Compound	Space group	System	Functional	Remark	Result	lab value
barium gallium oxide Ba4Ga2O	P2_1/m	gallium-site silicon (SiGa) (7-fold site), substituted fraction x = 1/8	r2SCAN	-	density of states N(E) averaged over approximately E_F ± 0.4 eV 0.681 states/eV per atom	-
cesium potassium antimonide CsKSb3	Fmmm	potassium-site strontium (SrK), substituted fraction x = 1/6	rev-vdW-DF2	doubtful: it includes the strain energy of another functional's geometry	ΔE_sub -0.85 eV	-
indium gallium aluminum telluride In2GaAlTe4	C2	(100) surface plane, 10.5 Å thin film	HISS	doubtful: the cells may differ in a second way, such as a distortion that only some of them made, so their differences needn't come from the stated change	ionization potential (IP) 5.58 eV	-
strontium indium rhodium oxide Sr3InRhO6	R-3c	rhodium-site nickel (NiRh), substituted fraction x = 1/4	WC	doubtful: it includes the strain energy of another functional's geometry	ΔE_sub 0.55 eV	-
Ga3B2P5	R3m	-	HSE06	-	calculated widest gap in the density of states around E_F 1.373 eV; calculated electronic gap between occupied and empty levels 1.373 eV	-
barium nickel fluoride BaNiF6	R-3m	-	HSE06	-	lattice parameter along the a axis 7.376 Å; lattice parameter c 7.007 Å; crystal density 4.678 g/cm^3; average nearest-neighbour interatomic distance 1.900 Å; minimum distance between any two atoms 1.767 Å	-
CsV2S2O	P4/mmm	-	PBEsol+DMFT	-	max. long-lived d moment (PM state) 2.150 μ_B; largest instantaneous d-shell magnetic moment 2.500 μ_B	-
intermetallic Au3Cu7 (100) surface	C2/m	19.9 Å thin film	r²SCAN+SOC	-	electron work function 4.64 eV	-
intermetallic ScTa2Ru (010) surface	Immm	4.5 Å thin film	LDA	doubtful: it includes the strain energy of another functional's geometry	specific surface energy 2.40 J/m2	-
Hf5CN4	I4/mmm	neutral Hf vacancy (next to 1 C and 5 N), 50-atom cell, from the pure elements	BEEF-vdW	doubtful: it includes the strain energy of another functional's geometry	formation enthalpy 2.52 eV	-
intermetallic CaPtGa	P-6m2	neutral boron in an interstitial position (B_{i}), supercell of 36 atoms	HISS	-	density of states N(E) averaged over approximately E_F ± 0.4 eV 0.424 states/eV per atom	-
CdZnSn2As4	I-4	-	HSE06	-	calculated widest gap in the density of states around E_F 0.573 eV; calculated electronic gap between occupied and empty levels 0.573 eV	-
Sc2SiTe	R-3m	-	HSE12	-	density of states N(E) averaged over approximately E_F ± 0.4 eV 0.103 states/eV per atom	-
Ta4AuSiC2	P-6m2	-	PBEsol	-	single-crystal elastic constant C33 339.4 GPa; single-crystal elastic constant C44 131.7 GPa; Hill-averaged Poisson ratio 0.326; isotropic aggregate V_P 4.996 km/s; isotropic aggregate V_S 2.538 km/s; Debye temperature from elastic constants 351.1 K	-
lanthanum oxide La4O	R-3m	oxygen-site chlorine (ClO), substituted fraction x = 1/7	PBEsol	-	lattice parameter along the a axis 7.292 Å; lattice parameter c 8.950 Å; average nearest-neighbor distance at the 6-coordinate dopant site 2.817 Å; volume change per atom 3.740 %	-
hafnium platinum sulfide Hf3PtS8	-	sheet	HSE06	-	conduction band minimum below the vacuum level 4.76 eV	-
intermetallic OsGa2	Fddd	neutral osmium vacancy (VOs), supercell of 36 atoms	r2SCAN	-	calculated electronic gap between occupied and empty levels 0.000 eV	-
lanthanum antimonide LaSb2	P4/nmm	(100) surface plane, 13.6 Å thin film	HSE06	doubtful: it includes the strain energy of another functional's geometry	specific surface energy 0.34 J/m2	-
intermetallic Co4NiAl5	P4/mmm	-	PBEsol	-	average volume per atom 11.4 Å3/atom	-
FeGeO3 clinopyroxene	C2/c	-	vdW-DF	-	total magnetic moment per atom 0.80 μ_B/atom	-
RbO4Br	Pnma	-	PBEsol	doubtful	hole effective mass m_h* harmonically averaged over directions 5.116 m_e	-
TiAuZn2	F-43m	(110) surface, 8.8 Å film	r²SCAN+SOC	-	density of states N(E) averaged over approximately E_F ± 0.2 eV 0.546 states/eV per atom	-
SiC	P42/mnm	-	r2SCAN	-	m_e* 0.36 m_e	SiC (phase not stated): electron mass = 0.6 m_e
In3Ga3PAs5	Pm	indium-site tin (SnIn) (next to 2 As and 2 P), substituted fraction x = 1/6	PET-OMat-S (machine-learned potential)	-	ΔE_sub 0.62 eV	-